r2SCAN run on tetragonal SrNiN (P42/mmc, No. 131), (101) surface plane, spin-restricted finished: surface energy σ = 1.2 J/m^2
LDA run on H in W with 10 ppm of Nb impurities at 250 °C finished: binding energy to the trapping centre = 0.131 eV, decimal logarithm of the permeability coefficient Φ in mol s⁻¹ m⁻¹ Pa^(−½) = -15.44
r2SCAN+rVV10 run on rhombohedral Ta2SeS2 (R3m, No. 160) finished: interlayer sliding barrier = 1.85 meV/Å², interlayer sliding barrier (at the harder gap if there are two) = 1.85 meV/Å²
r2SCAN run on Pa2Ni6Ir2P (Amm2) finished: crystallographic density Dx = 12.98 g/cc, decomposition energy (negative if stable) = -3 meV per atom, cohesive energy per atom = 5.93 eV atom⁻¹, density of states at the Fermi level = 0.79 per eV per atom
r2SCAN+rVV10 run on rhombohedral Rb3B2C6 (R-3m, No. 166) finished: crystallographic density Dx = 1.77 g/cc, cohesive energy per atom = 5.64 eV atom⁻¹, density of states at the Fermi level = 0.353 per eV per atom
r2SCAN+rVV10 run on tetragonal Cs2YbI2F2 (I4/mmm, No. 139) finished: E_f = -2.6 eV atom⁻¹
HSE06 run on hexagonal KZnSb (P-6m2, No. 187) finished: calculated minimum vertical gap between the valence and conduction bands = 1.40 eV
HSE06 run on cubic Ca3BiBr3 (Pm-3m, No. 221) finished: calculated band gap Eg = 2.4 eV